Relaxed structures from a DFT study of these cases:
- a layer of atomic O on the Si-terminated MnP-type RhSi(011) surface; axes b < a < c, 10.1 O atoms/nm²
- subsurface interstitial O under the Si-terminated MnP-type RhSi(011) surface; axes b < a < c

They can include metastable forms, forms that only their symmetry keeps from distorting, and reference structures, such as a clean host or a free molecule. Many lattices were held, and may come from another functional. Learned potentials proposed many of the starting structures, and made any amorphous part.

A slab (8 O, 32 Rh and 32 Si atoms), relaxed in rev-vdW-DF2 with the first 20 atoms held:
72
Lattice="9.0261 0 0 -2.1576 8.7645 0 0 0 23.6" pbc="T T F"
Si 0.008 1.305 5.5
Si 6.682 4.062 5.5
Si 3.442 5.688 5.5
Si 1.09 8.444 5.5
Rh -0.078 3.615 6.226
Rh 4.418 3.594 6.226
Rh -1.174 7.976 6.226
Rh 3.356 7.998 6.226
Rh 2.271 1.739 6.491
Rh 6.801 1.761 6.491
Rh 1.209 6.143 6.491
Rh 5.705 6.121 6.491
Si 4.537 1.292 7.217
Si 2.185 4.05 7.217
Si -1.054 5.675 7.217
Si 5.619 8.432 7.217
Si 1.077 0.468 8.293
Si 7.751 3.225 8.293
Si 4.511 4.85 8.293
Si 2.159 7.607 8.293
Rh -0.104 7.128 9.041
Rh 5.505 2.731 9.077
Rh 1.026 2.767 9.063
Rh 4.455 7.148 9.088
Rh 2.316 5.305 9.247
Rh 3.347 0.881 9.283
Rh 7.9 0.919 9.279
Rh 6.776 5.26 9.277
Si 0.048 4.834 9.948
Si 5.626 0.443 9.994
Si 3.268 3.21 10.032
Si 6.692 7.56 10.019
Si -0.238 2.387 11.079
Si 5.55 4.048 11.106
Si 3.249 6.739 11.148
Si 0.007 8.394 11.125
Rh 0.982 6.241 11.648
Rh 6.52 1.922 11.795
Rh 2.049 1.971 11.788
Rh 5.515 6.364 11.863
Rh 4.382 0.068 11.97
Rh 8.96 0.113 12.013
Rh 7.8 4.463 11.958
Rh 3.389 4.463 12.075
Si 1.053 4.051 12.735
Si 4.274 2.317 12.831
Si -1.154 6.725 12.799
Si 4.484 8.353 12.771
Si 0.711 1.679 13.838
Si 6.604 3.239 13.847
O 0.158 6.826 14.145
Rh 7.425 1.158 14.34
Rh 1.999 5.522 14.371
Rh 6.517 5.527 14.378
Si 4.285 6.096 14.408
Rh 2.9 1.25 14.504
Rh -0.132 3.708 14.748
Rh 4.381 3.676 14.748
Rh 2.98 8.184 14.665
Rh -1.457 8.08 14.755
Si 2.095 3.293 15.317
Si 0.829 7.784 15.52
O 8.417 0.307 15.927
O 4.423 6.94 15.961
Si 5.717 1.22 16.09
O 7.586 5.065 16.189
O 5.073 2.649 16.445
Si -1.315 6.631 16.622
Si 5.326 8.034 16.828
O 0.276 7.05 16.96
O 6.383 0.361 17.415
O 6.486 7.175 17.65

A slab (8 O, 32 Rh and 32 Si atoms), relaxed in rev-vdW-DF2 with the first 20 atoms held:
72
Lattice="9.0261 0 0 -2.1576 8.7645 0 0 0 23.6" pbc="T T F"
Si 0.008 1.305 5.5
Si 6.682 4.062 5.5
Si 3.442 5.688 5.5
Si 1.09 8.444 5.5
Rh -0.078 3.615 6.226
Rh 4.418 3.594 6.226
Rh -1.174 7.976 6.226
Rh 3.356 7.998 6.226
Rh 2.271 1.739 6.491
Rh 6.801 1.761 6.491
Rh 1.209 6.143 6.491
Rh 5.705 6.121 6.491
Si 4.537 1.292 7.217
Si 2.185 4.05 7.217
Si -1.054 5.675 7.217
Si 5.619 8.432 7.217
Si 1.077 0.468 8.293
Si 7.751 3.225 8.293
Si 4.511 4.85 8.293
Si 2.159 7.607 8.293
Rh -0.106 7.13 9.039
Rh 5.506 2.727 9.071
Rh 1.027 2.767 9.059
Rh 4.454 7.146 9.097
Rh 3.349 0.877 9.282
Rh 7.893 0.923 9.267
Rh 2.316 5.305 9.258
Rh 6.78 5.259 9.281
Si 5.622 0.44 9.996
Si 3.27 3.204 10.025
Si 0.057 4.845 9.962
Si 6.694 7.567 10.007
Si -0.236 2.393 11.071
Si 5.548 4.044 11.095
Si 3.218 6.741 11.149
Si 0.008 8.39 11.141
Rh 0.956 6.238 11.71
Rh 6.516 1.926 11.787
Rh 2.057 1.962 11.784
Rh 5.505 6.351 11.872
Rh 4.379 0.068 11.98
Rh 8.93 0.129 11.999
Rh 7.801 4.449 11.958
Rh 3.389 4.456 12.066
Si 1.06 4.038 12.739
Si -1.247 6.744 12.701
Si 4.474 8.354 12.748
Si 4.286 2.33 12.833
Si 0.754 1.646 13.839
Si 6.647 3.237 13.84
Rh 7.474 1.155 14.296
Rh 2.082 5.495 14.361
Rh 6.616 5.502 14.398
Si 4.377 6.073 14.355
Rh 2.941 1.207 14.499
O 0.446 6.724 14.621
Rh -1.259 7.972 14.705
Rh 3.04 8.177 14.684
Rh -0.064 3.696 14.772
Rh 4.417 3.677 14.766
Si 2.152 3.248 15.32
O 8.506 0.201 15.793
Si 0.96 7.868 15.774
O 4.485 6.915 15.919
Si 5.823 1.216 16.071
O 7.688 5.075 16.245
O 5.157 2.633 16.425
Si -1.208 6.635 16.684
Si 5.41 8.009 16.766
O 0.283 7.207 17.198
O 6.518 0.367 17.379
O 6.539 7.177 17.633

A slab (8 O, 32 Rh and 32 Si atoms), relaxed in rev-vdW-DF2 with the first 20 atoms held:
72
Lattice="9.0261 0 0 -2.1576 8.7645 0 0 0 23.6" pbc="T T F"
Si 0.008 1.305 5.5
Si 6.682 4.062 5.5
Si 3.442 5.688 5.5
Si 1.09 8.444 5.5
Rh -0.078 3.615 6.226
Rh 4.418 3.594 6.226
Rh -1.174 7.976 6.226
Rh 3.356 7.998 6.226
Rh 2.271 1.739 6.491
Rh 6.801 1.761 6.491
Rh 1.209 6.143 6.491
Rh 5.705 6.121 6.491
Si 4.537 1.292 7.217
Si 2.185 4.05 7.217
Si -1.054 5.675 7.217
Si 5.619 8.432 7.217
Si 1.077 0.468 8.293
Si 7.751 3.225 8.293
Si 4.511 4.85 8.293
Si 2.159 7.607 8.293
Rh 1.004 2.784 9.047
Rh -0.105 7.122 9.043
Rh 5.506 2.736 9.059
Rh 4.457 7.143 9.113
Rh 3.328 0.885 9.248
Rh 7.905 0.914 9.233
Rh 2.333 5.281 9.286
Rh 6.77 5.284 9.294
Si 5.637 0.446 9.947
Si 3.279 3.175 10.036
Si 0.039 4.84 9.972
Si 6.677 7.58 10.084
Si 5.573 4.108 11.049
Si -0.251 2.397 11.074
Si -0.05 8.4 11.12
Si 3.256 6.722 11.184
Rh 6.558 1.932 11.661
Rh 0.941 6.247 11.704
Rh 4.349 0.036 11.848
Rh 2.023 1.999 11.751
Rh 3.39 4.473 12.032
Rh 7.789 4.468 11.988
Rh 5.482 6.391 12.039
Rh 8.943 0.143 12.087
Si 1.072 4.071 12.8
Si 4.41 8.478 12.802
Si -1.116 6.743 12.893
Si 3.634 1.597 13.517
O 4.468 3.137 13.494
Si 6.24 3.273 13.643
Si 0.757 1.673 13.864
Rh 2.066 5.807 14.214
Rh 7.285 1.359 14.344
Rh 6.628 5.39 14.464
Si 4.41 6.124 14.494
Rh 2.688 8.614 14.643
Rh -0.163 3.682 14.734
Rh -1.45 8.066 14.71
Si 0.692 7.618 15.425
Rh 2.469 1.519 15.458
Rh 4.063 3.995 15.566
Si 1.872 3.965 15.652
O 4.378 7.242 15.783
O 8.403 0.504 15.916
Si 5.65 1.342 16.256
O 7.518 5.027 16.308
Si -1.363 6.637 16.598
O 4.955 2.668 16.841
Si 5.345 8.192 16.766
O 0.242 6.997 16.967
O 6.378 0.419 17.473
O 6.426 7.24 17.582

A slab (8 O, 32 Rh and 32 Si atoms), relaxed in rev-vdW-DF2 with the first 20 atoms held:
72
Lattice="9.0261 0 0 -2.1576 8.7645 0 0 0 23.6" pbc="T T F"
Si 0.008 1.305 5.5
Si 6.682 4.062 5.5
Si 3.442 5.688 5.5
Si 1.09 8.444 5.5
Rh -0.078 3.615 6.226
Rh 4.418 3.594 6.226
Rh -1.174 7.976 6.226
Rh 3.356 7.998 6.226
Rh 2.271 1.739 6.491
Rh 6.801 1.761 6.491
Rh 1.209 6.143 6.491
Rh 5.705 6.121 6.491
Si 4.537 1.292 7.217
Si 2.185 4.05 7.217
Si -1.054 5.675 7.217
Si 5.619 8.432 7.217
Si 1.077 0.468 8.293
Si 7.751 3.225 8.293
Si 4.511 4.85 8.293
Si 2.159 7.607 8.293
Rh 5.484 2.748 9.029
Rh 1.024 2.77 9.056
Rh -0.103 7.123 9.053
Rh 4.449 7.148 9.086
Rh 3.337 0.882 9.263
Rh 7.913 0.902 9.293
Rh 2.332 5.297 9.268
Rh 6.771 5.261 9.282
Si 5.629 0.449 9.964
Si 0.06 4.844 9.951
Si 6.684 7.543 10.034
Si 3.269 3.182 10.059
Si -0.223 2.361 11.081
Si 5.568 4.059 11.114
Si -0.024 8.378 11.135
Si 3.254 6.739 11.161
Rh 6.544 1.921 11.61
Rh 0.977 6.258 11.698
Rh 2.049 1.935 11.829
Rh 4.346 0.097 11.903
Rh 7.829 4.445 11.899
Rh 5.511 6.371 11.938
Rh 8.909 0.107 12.051
Rh 3.417 4.415 12.101
Si 1.073 4.013 12.648
Si 4.429 8.438 12.788
Si -1.128 6.654 12.85
Si 4.136 2.229 13.147
O 5.789 2.583 13.471
Si 0.654 1.539 13.894
Rh 1.851 5.499 14.288
Si 4.187 6.005 14.297
Rh 6.421 5.25 14.361
Rh 7.045 1.372 14.513
Rh 2.797 8.128 14.509
Rh -0.298 3.555 14.559
Rh -1.581 8.026 14.591
Rh 2.875 1.166 14.823
Rh 4.051 3.747 15.023
Si 0.549 7.316 15.038
Si 1.837 3.341 15.386
O 4.134 6.984 15.736
O 8.165 0.263 15.835
Si 6.746 3.579 16.02
Si 5.231 1.095 16.122
O -0.424 6.89 16.425
Si 7.131 6.053 16.493
O 5.369 2.746 16.623
Si 5.045 8.015 16.684
O 7.264 4.572 17.285
O 6.034 0.218 17.363
O 6.077 6.976 17.434

A slab (8 O, 32 Rh and 32 Si atoms), relaxed in rev-vdW-DF2 with the first 20 atoms held:
72
Lattice="9.0261 0 0 -2.1576 8.7645 0 0 0 23.6" pbc="T T F"
Si 0.008 1.305 5.5
Si 6.682 4.062 5.5
Si 3.442 5.688 5.5
Si 1.09 8.444 5.5
Rh -0.078 3.615 6.226
Rh 4.418 3.594 6.226
Rh -1.174 7.976 6.226
Rh 3.356 7.998 6.226
Rh 2.271 1.739 6.491
Rh 6.801 1.761 6.491
Rh 1.209 6.143 6.491
Rh 5.705 6.121 6.491
Si 4.537 1.292 7.217
Si 2.185 4.05 7.217
Si -1.054 5.675 7.217
Si 5.619 8.432 7.217
Si 1.077 0.468 8.293
Si 7.751 3.225 8.293
Si 4.511 4.85 8.293
Si 2.159 7.607 8.293
Rh 5.536 2.703 9.033
Rh -0.114 7.123 9.049
Rh 1.027 2.775 9.089
Rh 4.446 7.141 9.114
Rh 2.29 5.323 9.201
Rh 3.33 0.886 9.276
Rh 7.914 0.91 9.267
Rh 6.749 5.275 9.299
Si 3.277 3.21 9.917
Si 0.047 4.823 9.941
Si 5.646 0.441 9.979
Si 6.665 7.566 10.104
Si -0.199 2.37 11.117
Si 5.624 4.033 11.108
Si -0.027 8.417 11.123
Si 3.29 6.678 11.211
O 3.976 3.715 11.409
Rh 0.982 6.242 11.619
Rh 6.605 1.885 11.756
Rh 4.354 0.067 11.889
Rh 2.049 1.965 11.906
Rh 7.796 4.47 11.925
Rh 8.997 0.086 12.144
Rh 5.526 6.342 12.184
Si -1.069 6.726 12.85
Si 4.414 8.382 12.804
Si 0.887 3.991 12.935
Rh 3.107 4.9 13.013
Si 3.767 1.662 13.643
Si 6.559 3.132 13.764
Si 0.821 1.523 13.973
Rh 0.994 6.214 14.313
Rh 7.399 1.095 14.403
Si 4.872 5.722 14.434
Rh 7.139 5.214 14.551
Rh 2.606 8.52 14.634
Rh -1.21 7.898 14.845
Rh 0.111 3.459 15.1
Rh 4.487 3.464 15.109
Si 2.258 4.284 15.151
Rh 2.513 1.54 15.56
O 4.485 6.73 15.73
O 8.412 0.061 15.874
Si 0.777 7.92 16.002
Si 5.745 1.03 16.281
O -1.143 4.894 16.544
Si 5.345 7.752 16.733
O 5.123 2.406 16.814
Si -1.173 6.496 16.82
O 0.248 7.168 17.439
O 4.235 8.749 17.44
O 6.454 6.94 17.636

A slab (8 O, 32 Rh and 32 Si atoms), relaxed in rev-vdW-DF2 with the first 20 atoms held:
72
Lattice="9.0261 0 0 -2.1576 8.7645 0 0 0 23.6" pbc="T T F"
Si 0.008 1.305 5.5
Si 6.682 4.062 5.5
Si 3.442 5.688 5.5
Si 1.09 8.444 5.5
Rh -0.078 3.615 6.226
Rh 4.418 3.594 6.226
Rh -1.174 7.976 6.226
Rh 3.356 7.998 6.226
Rh 2.271 1.739 6.491
Rh 6.801 1.761 6.491
Rh 1.209 6.143 6.491
Rh 5.705 6.121 6.491
Si 4.537 1.292 7.217
Si 2.185 4.05 7.217
Si -1.054 5.675 7.217
Si 5.619 8.432 7.217
Si 1.077 0.468 8.293
Si 7.751 3.225 8.293
Si 4.511 4.85 8.293
Si 2.159 7.607 8.293
Rh 4.45 7.161 9.045
Rh 5.508 2.733 9.091
Rh 1.024 2.766 9.059
Rh -0.115 7.15 9.111
Rh 2.33 5.298 9.224
Rh 3.353 0.88 9.283
Rh 7.883 0.925 9.262
Rh 6.778 5.266 9.276
Si 0.045 4.834 9.938
Si 5.618 0.442 10.002
Si 3.272 3.205 10.03
Si 6.675 7.576 10.012
Si -0.279 2.407 11.045
Si 5.571 4.043 11.119
Si 3.308 6.726 11.123
Si 0.034 8.403 11.229
Rh 1.071 6.201 11.6
Rh 6.492 1.915 11.832
Rh 2.025 1.985 11.781
Rh 5.512 6.383 11.777
Rh 4.422 0.027 11.991
Rh 8.818 0.207 11.959
Rh 7.824 4.437 11.968
Rh 3.41 4.46 12.071
Si 1.121 4.068 12.707
O -0.758 7.719 12.721
Si 4.244 2.289 12.875
Si 4.509 8.286 12.896
Si -0.438 6.165 13.534
Si 0.639 1.782 13.831
Si 6.482 3.293 13.86
Rh 6.366 5.601 14.243
Rh 7.381 1.236 14.378
Rh 1.837 5.697 14.355
Rh 2.816 1.332 14.544
Rh -1.521 8.169 14.602
Rh -0.27 3.863 14.65
Si 4.153 6.205 14.706
Rh 2.89 8.325 14.722
Rh 4.263 3.764 14.754
Si 1.974 3.432 15.32
Si 0.727 7.768 15.484
O 8.434 0.317 15.929
Si 5.694 1.373 16.147
O 7.422 5.122 16.182
O 4.27 7.084 16.18
O 5.016 2.789 16.48
Si -1.408 6.683 16.575
Si 5.296 8.17 16.906
O 0.153 7.132 16.96
O 6.429 0.573 17.475
O 6.46 7.261 17.65

A slab (8 O, 32 Rh and 32 Si atoms), relaxed in rev-vdW-DF2 with the first 20 atoms held:
72
Lattice="9.0261 0 0 -2.1576 8.7645 0 0 0 23.6" pbc="T T F"
Si 0.008 1.305 5.5
Si 6.682 4.062 5.5
Si 3.442 5.688 5.5
Si 1.09 8.444 5.5
Rh -0.078 3.615 6.226
Rh 4.418 3.594 6.226
Rh -1.174 7.976 6.226
Rh 3.356 7.998 6.226
Rh 2.271 1.739 6.491
Rh 6.801 1.761 6.491
Rh 1.209 6.143 6.491
Rh 5.705 6.121 6.491
Si 4.537 1.292 7.217
Si 2.185 4.05 7.217
Si -1.054 5.675 7.217
Si 5.619 8.432 7.217
Si 1.077 0.468 8.293
Si 7.751 3.225 8.293
Si 4.511 4.85 8.293
Si 2.159 7.607 8.293
Rh -0.098 7.115 9.028
Rh 5.506 2.731 9.084
Rh 1.001 2.777 9.09
Rh 4.453 7.142 9.125
Rh 6.75 5.276 9.238
Rh 3.356 0.873 9.268
Rh 7.912 0.92 9.271
Rh 2.319 5.289 9.295
Si 5.643 0.443 9.987
Si 3.262 3.198 10.029
Si 0.042 4.848 9.984
Si 6.687 7.558 10.028
Si -0.259 2.484 11.133
Si 5.483 4.087 11.074
Si 0.026 8.35 11.084
Si 3.225 6.728 11.179
Rh 2.251 1.841 11.714
Rh 0.94 6.252 11.733
Rh 6.53 1.953 11.786
Rh 8.967 0.176 11.947
Rh 7.638 4.617 11.882
Rh 4.404 0.058 11.961
Rh 5.472 6.409 11.99
Rh 3.406 4.458 12.092
O 0.799 2.993 12.602
Si 4.325 2.316 12.843
Si -1.184 6.854 12.799
Si 4.492 8.432 12.751
Si 0.495 4.587 13.336
Si 6.697 3.283 13.813
Si 0.68 1.786 14.001
Rh 7.438 1.208 14.347
Si 4.471 6.115 14.387
Rh 2.916 1.263 14.477
Rh 6.711 5.479 14.458
Rh 2.136 5.575 14.549
Rh 2.975 8.249 14.637
Rh 4.443 3.697 14.717
Rh -1.353 8.112 14.66
Si 2.15 3.337 15.335
Rh -0.165 3.697 15.331
Si 0.801 7.569 15.321
O 4.552 7.087 15.839
O 8.499 0.468 15.963
Si 5.68 1.235 16.105
O 7.542 5.11 16.421
O 5.111 2.69 16.457
Si -1.271 6.719 16.62
Si 5.406 8.165 16.799
O 0.329 7.109 16.922
O 6.384 0.39 17.408
O 6.542 7.305 17.636

A slab (8 O, 32 Rh and 32 Si atoms), relaxed in rev-vdW-DF2 with the first 20 atoms held:
72
Lattice="9.0261 0 0 -2.1576 8.7645 0 0 0 23.6" pbc="T T F"
Si 0.008 1.305 5.5
Si 6.682 4.062 5.5
Si 3.442 5.688 5.5
Si 1.09 8.444 5.5
Rh -0.078 3.615 6.226
Rh 4.418 3.594 6.226
Rh -1.174 7.976 6.226
Rh 3.356 7.998 6.226
Rh 2.271 1.739 6.491
Rh 6.801 1.761 6.491
Rh 1.209 6.143 6.491
Rh 5.705 6.121 6.491
Si 4.537 1.292 7.217
Si 2.185 4.05 7.217
Si -1.054 5.675 7.217
Si 5.619 8.432 7.217
Si 1.077 0.468 8.293
Si 7.751 3.225 8.293
Si 4.511 4.85 8.293
Si 2.159 7.607 8.293
Rh -0.095 7.123 9.033
Rh 5.5 2.73 9.061
Rh 1.007 2.765 9.081
Rh 4.425 7.164 9.128
Rh 6.795 5.245 9.228
Rh 3.331 0.894 9.262
Rh 7.884 0.92 9.298
Rh 2.316 5.289 9.255
Si 5.606 0.473 10.002
Si 3.252 3.196 10.038
Si 0.04 4.835 9.986
Si 6.719 7.575 9.969
Si -0.263 2.369 11.116
Si 5.594 3.98 11.092
Si -0.035 8.401 11.094
Si 3.31 6.644 11.209
Rh 0.983 6.258 11.691
Rh 5.707 6.257 11.654
Rh 6.455 1.947 11.828
Rh 2.054 1.968 11.836
Rh 4.268 0.149 11.908
Rh 8.972 0.11 11.998
Rh 7.836 4.438 12.041
Rh 3.43 4.429 12.06
O 3.645 7.69 12.597
Si 1.099 4.072 12.754
Si -1.035 6.725 12.885
Si 4.227 2.279 12.987
Si 5.208 7.758 13.429
Si 0.651 1.734 13.873
Si 6.505 3.276 13.898
Rh 6.254 5.699 14.33
Rh 7.399 1.162 14.397
Rh 1.984 5.629 14.377
Rh 2.879 8.323 14.574
Rh 2.794 1.338 14.692
Rh -0.258 3.832 14.703
Rh -1.417 8.108 14.66
Rh 4.324 3.695 14.885
Si 1.983 3.461 15.34
Si 4.085 6.195 15.253
Si 0.807 7.591 15.351
O 8.358 0.276 16.003
O 7.46 5.177 16.138
Si 5.655 1.095 16.227
O 4.961 2.526 16.506
Si -1.244 6.708 16.605
O 4.514 6.736 16.754
O 0.376 7.001 16.898
Si 5.418 8.081 17.108
O 6.426 0.423 17.586
O 6.77 7.362 17.776

A slab (8 O, 32 Rh and 32 Si atoms), relaxed in rev-vdW-DF2 with the first 20 atoms held:
72
Lattice="9.0261 0 0 -2.1576 8.7645 0 0 0 23.6" pbc="T T F"
Si 0.008 1.305 5.5
Si 6.682 4.062 5.5
Si 3.442 5.688 5.5
Si 1.09 8.444 5.5
Rh -0.078 3.615 6.226
Rh 4.418 3.594 6.226
Rh -1.174 7.976 6.226
Rh 3.356 7.998 6.226
Rh 2.271 1.739 6.491
Rh 6.801 1.761 6.491
Rh 1.209 6.143 6.491
Rh 5.705 6.121 6.491
Si 4.537 1.292 7.217
Si 2.185 4.05 7.217
Si -1.054 5.675 7.217
Si 5.619 8.432 7.217
Si 1.077 0.468 8.293
Si 7.751 3.225 8.293
Si 4.511 4.85 8.293
Si 2.159 7.607 8.293
Rh 5.499 2.735 9.08
Rh 1.021 2.767 9.064
Rh -0.099 7.131 9.053
Rh 4.454 7.155 9.058
Rh 3.335 0.887 9.269
Rh 7.889 0.924 9.272
Rh 2.317 5.304 9.255
Rh 6.789 5.258 9.252
Si 5.619 0.442 9.976
Si 3.255 3.199 10.025
Si 0.054 4.848 9.964
Si 6.706 7.578 10.008
Si -0.254 2.404 11.077
Si 5.558 4.046 11.108
Si 3.273 6.724 11.132
Si -0.013 8.417 11.146
Rh 0.968 6.275 11.704
Rh 6.488 1.929 11.789
Rh 2.024 1.984 11.802
Rh 5.609 6.343 11.752
Rh 4.397 0.066 11.942
Rh 8.917 0.145 12.041
Rh 3.375 4.467 12.044
Rh 7.81 4.46 11.966
Si 4.256 2.316 12.818
Si 1.079 4.137 12.78
Si -1.143 6.774 12.822
Si 4.495 8.266 12.772
Si 0.574 1.708 13.837
Si 6.614 3.241 13.827
O 3.945 7.081 14.017
Rh 7.316 1.142 14.359
Rh 6.678 5.476 14.435
Rh 2.124 5.688 14.352
Rh 2.791 1.358 14.46
Rh -0.11 3.803 14.744
Rh -1.388 8.06 14.711
Rh 4.408 3.684 14.779
Rh 2.67 8.539 14.78
Si 4.566 5.985 15.167
Si 2.112 3.445 15.274
Si 0.732 7.553 15.465
O 8.317 0.25 15.905
Si 5.664 1.33 16.288
O 7.482 5.182 16.359
O 5.129 2.807 16.594
O 4.477 6.843 16.572
Si -1.288 6.749 16.735
O 0.327 7.053 17.042
Si 5.366 8.148 17.063
O 6.426 0.514 17.578
O 6.67 7.448 17.826

A slab (8 O, 32 Rh and 32 Si atoms), relaxed in rev-vdW-DF2 with the first 20 atoms held:
72
Lattice="9.0261 0 0 -2.1576 8.7645 0 0 0 23.6" pbc="T T F"
Si 0.008 1.305 5.5
Si 6.682 4.062 5.5
Si 3.442 5.688 5.5
Si 1.09 8.444 5.5
Rh -0.078 3.615 6.226
Rh 4.418 3.594 6.226
Rh -1.174 7.976 6.226
Rh 3.356 7.998 6.226
Rh 2.271 1.739 6.491
Rh 6.801 1.761 6.491
Rh 1.209 6.143 6.491
Rh 5.705 6.121 6.491
Si 4.537 1.292 7.217
Si 2.185 4.05 7.217
Si -1.054 5.675 7.217
Si 5.619 8.432 7.217
Si 1.077 0.468 8.293
Si 7.751 3.225 8.293
Si 4.511 4.85 8.293
Si 2.159 7.607 8.293
Rh 5.499 2.728 9.074
Rh 1.017 2.769 9.066
Rh -0.092 7.122 9.053
Rh 4.448 7.153 9.065
Rh 6.79 5.255 9.234
Rh 3.334 0.881 9.274
Rh 7.892 0.923 9.276
Rh 2.314 5.301 9.273
Si 5.608 0.444 9.969
Si 3.256 3.196 10.025
Si 0.041 4.849 10
Si 6.717 7.569 9.975
Si -0.247 2.414 11.083
Si 5.569 4.021 11.099
Si 0.008 8.387 11.148
Si 3.255 6.702 11.152
Rh 5.62 6.323 11.702
Rh 6.496 1.911 11.806
Rh 2.042 1.97 11.799
Rh 0.96 6.254 11.765
Rh 4.401 0.051 11.964
Rh 8.944 0.145 12
Rh 7.801 4.438 12.019
Rh 3.383 4.473 12.047
Si 4.559 8.302 12.589
Si 4.236 2.313 12.837
Si 1.102 4.097 12.797
Si -1.173 6.753 12.854
Si 0.589 1.643 13.838
Si 6.541 3.218 13.854
O 4.476 7.523 14.103
Rh 7.285 1.146 14.388
Rh 2.788 1.297 14.47
Rh 6.589 5.442 14.455
Rh 2.048 5.623 14.457
Rh -0.169 3.684 14.707
Rh -1.44 8.04 14.727
Rh 2.654 8.391 14.712
Rh 4.353 3.683 14.766
Si 4.333 6.077 15.024
Si 2.06 3.371 15.306
Si 0.693 7.479 15.431
O 8.296 0.276 15.953
Si 5.585 1.224 16.248
O 7.357 5.178 16.374
O 5.01 2.693 16.531
O 4.501 6.771 16.529
Si -1.346 6.729 16.753
O 0.275 7.018 17.025
Si 5.323 8.104 17.048
O 6.328 0.428 17.55
O 6.625 7.439 17.847

A slab (8 O, 32 Rh and 32 Si atoms), relaxed in rev-vdW-DF2 with the first 20 atoms held:
72
Lattice="9.0261 0 0 -2.1576 8.7645 0 0 0 23.6" pbc="T T F"
Si 0.008 1.305 5.5
Si 6.682 4.062 5.5
Si 3.442 5.688 5.5
Si 1.09 8.444 5.5
Rh -0.078 3.615 6.226
Rh 4.418 3.594 6.226
Rh -1.174 7.976 6.226
Rh 3.356 7.998 6.226
Rh 2.271 1.739 6.491
Rh 6.801 1.761 6.491
Rh 1.209 6.143 6.491
Rh 5.705 6.121 6.491
Si 4.537 1.292 7.217
Si 2.185 4.05 7.217
Si -1.054 5.675 7.217
Si 5.619 8.432 7.217
Si 1.077 0.468 8.293
Si 7.751 3.225 8.293
Si 4.511 4.85 8.293
Si 2.159 7.607 8.293
Rh 1.018 2.774 9.039
Rh -0.103 7.136 9.017
Rh 5.503 2.747 9.139
Rh 4.455 7.151 9.092
Rh 2.319 5.308 9.207
Rh 6.776 5.257 9.245
Rh 3.346 0.91 9.266
Rh 7.902 0.911 9.291
Si 0.046 4.819 9.879
Si 5.628 0.449 9.985
Si 6.702 7.56 10.047
Si 3.266 3.268 10.108
Si -0.235 2.361 11.089
Si 0.02 8.425 11.085
Si 5.524 4.012 11.193
Si 3.355 6.649 11.185
Rh 0.999 6.246 11.531
Rh 2.084 1.981 11.749
Rh 6.522 1.91 11.846
Rh 5.674 6.303 11.843
Rh 7.837 4.468 11.911
Rh 2.27 8.751 11.934
Rh -0.005 0.104 12.109
Rh 3.368 4.488 12.36
Si 1.034 4.081 12.72
Si -1.021 6.743 12.833
Si 4.586 8.235 12.821
Si 4.113 2.113 13.156
Si 6.821 3.339 13.807
Si 0.881 1.63 13.868
Rh 1.304 6.529 14.134
Rh 7.528 1.27 14.337
O 4.214 7.332 14.259
Rh 4.946 0.22 14.618
Rh 7.154 5.474 14.619
Si 2.466 4.536 14.806
Rh -0.97 8.089 14.763
Rh 0.305 3.678 14.862
Rh 4.672 3.792 14.942
Rh 2.781 1.86 15.136
Si 4.995 6.12 15.143
O 8.53 0.125 15.729
Si 1.04 8.305 15.87
Si 6.004 1.444 16.304
O -1.027 5.413 16.59
O 5.433 2.884 16.713
O 4.848 6.79 16.652
Si -0.846 6.985 16.912
Si 5.673 8.171 17.038
O 0.668 7.58 17.349
O 6.764 0.566 17.532
O 7.002 7.672 17.881

A slab (8 O, 32 Rh and 32 Si atoms), relaxed in rev-vdW-DF2 with the first 20 atoms held:
72
Lattice="9.0261 0 0 -2.1576 8.7645 0 0 0 23.6" pbc="T T F"
Si 0.008 1.305 5.5
Si 6.682 4.062 5.5
Si 3.442 5.688 5.5
Si 1.09 8.444 5.5
Rh -0.078 3.615 6.226
Rh 4.418 3.594 6.226
Rh -1.174 7.976 6.226
Rh 3.356 7.998 6.226
Rh 2.271 1.739 6.491
Rh 6.801 1.761 6.491
Rh 1.209 6.143 6.491
Rh 5.705 6.121 6.491
Si 4.537 1.292 7.217
Si 2.185 4.05 7.217
Si -1.054 5.675 7.217
Si 5.619 8.432 7.217
Si 1.077 0.468 8.293
Si 7.751 3.225 8.293
Si 4.511 4.85 8.293
Si 2.159 7.607 8.293
Rh 1.004 2.79 9.032
Rh -0.096 7.119 9.043
Rh 5.506 2.732 9.088
Rh 4.448 7.152 9.084
Rh 3.327 0.897 9.24
Rh 6.782 5.25 9.249
Rh 7.902 0.92 9.262
Rh 2.316 5.303 9.268
Si 5.619 0.459 9.951
Si 3.281 3.215 10.043
Si 0.035 4.84 9.98
Si 6.707 7.559 9.988
Si -0.259 2.41 11.071
Si 5.555 4.005 11.144
Si -0.006 8.402 11.114
Si 3.25 6.666 11.189
Rh 2.028 1.983 11.691
Rh 0.941 6.265 11.706
Rh 5.608 6.329 11.741
Rh 6.552 1.91 11.774
Rh 4.373 0.071 11.887
Rh 8.96 0.132 12.018
Rh 7.812 4.452 12.027
Rh 3.399 4.446 12.118
Si 4.529 8.327 12.552
Si 1.107 4.105 12.788
Si -1.154 6.765 12.877
Si 3.748 2.014 13.345
Si 0.75 1.594 13.78
Si 6.423 3.26 13.775
O 4.263 7.794 14.154
Rh 2.065 5.929 14.287
Rh 7.299 1.245 14.375
Rh 6.569 5.484 14.452
Rh 4.615 0.078 14.641
Rh -0.124 3.564 14.672
Rh 4.307 3.783 14.849
Rh -1.442 8.059 14.751
Si 4.381 6.247 14.954
Rh 2.463 1.607 15.294
Si 2.016 3.95 15.443
Si 0.695 7.607 15.5
O 8.313 0.371 15.945
Si 5.65 1.4 16.3
O 7.334 5.23 16.378
O 4.483 6.889 16.487
O 5.063 2.852 16.63
Si -1.349 6.773 16.762
Si 5.34 8.192 17.03
O 0.279 7.049 17.06
O 6.362 0.526 17.558
O 6.618 7.504 17.843
